Simulation summary

According to harmonic transition-state theory on rev-vdW-DF2, the Langmuir–Hinshelwood step cyclo[CH(O)CHCHCHCHCHCHCH](a) + O(a) → cyclo[C(O)CHCHCHCHCHCHCH](a) + OH(a) over Cu(111) (remark: this method missed its lab check on barriers) has a log10 of the forward rate constant in s⁻¹ (200 °C, per site at unit coverages) of 4.4, a log10 of the forward rate constant in s⁻¹ (300 °C, per site at unit coverages) of 6.0, a log10 of the forward rate constant in s⁻¹ (400 °C, per site at unit coverages) of 7.1 and a log10 of the backward rate constant in s⁻¹ (300 °C, per site at unit coverages) of -4.5.

According to harmonic transition-state theory on RPBE//rev-vdW-DF2, the reaction SiCl3OH* → SiCl2OH* + Cl* on Si-terminated tetragonal WSi2(112) has a log10 of the backward rate constant in s⁻¹ (300 °C, per site at unit coverages) of -2.5 and a log10 of the reaction probability per collision from the gas (300 °C) of -13.3.